Simulation summary

| Crystal | Case | Functional | net spin moment at charge +2 [μ_B] | net spin moment at charge +1 [μ_B] | net spin moment at charge 0 [μ_B] | net spin moment at charge -1 [μ_B] | net spin moment at charge -2 [μ_B] |
|---|---|---|---|---|---|---|---|
| ferroelectric orthorhombic HfO2 | complex formed by an O-site vacancy and a Zr-on-Hf substitution | DFT-HSE06 | 0 | 1 | 0 | 1 | 0 |